Computed values

Crystal & Symmetry & Case & Theory & Remark & Defect concentration giving Δκ$_{L}$/κ$_{L}$,0 = −10% at 300 K [cm⁻³] & Defect concentration giving Δκ$_{L}$/κ$_{L}$,0 = −50% at 300 K [cm⁻³] \\
\hline
4H-SiC & P6$_{3}$mc & Cl on the C site (ClC), 4H, hex. C site, net charge -1, excl. free-carrier scattering, orientation avg. & HSE06 (partly with r2SCAN force constants) + T-matrix and Boltzmann transport & the same calculation in r2SCAN missed its lab check on dopants that give free carriers; the defect's scattering is probably a little low; from a small supercell, whose images affect the defect strongly & 4.5e+18 & 8.7e+19 \\
diamond (C) & - & substitutional Te atom (TeC), q = +1, 1 unpaired spin, without phonon-carrier scattering & PBEsol (partly with r2SCAN force constants) + T-matrix and Boltzmann transport & the same calculation in r2SCAN missed its lab check on dopants that give free carriers; leaves out scattering by the defect's spin or reorientation; from a small supercell, whose images affect the defect strongly & 7e+17 & 1.1e+19 \\